Computed values

According to r²SCAN, Tl2Ag2TeS4 [C2/m] has a computed energy gap of 0.3 eV.
According to HSE, Ba3CrN4 [Pbca] has a computed energy gap of 2.3 eV.
At the r²SCAN level, Sc6FeGe2 [P-62m] shows a 3d-projected local density of states at the Fermi level per eV per scandium atom of 0.44, a 3d-projected local density of states at the Fermi level per eV per iron atom of 0.18, a 4s-projected local density of states at the Fermi level per eV per germanium atom of 0.005 and a 4p-projected local density of states at the Fermi level per eV per germanium atom of 0.087.
According to r2SCAN+rVV10, Mg3O(OH)4 [P-3m1] has a ΔEf of -2.1 eV per atom.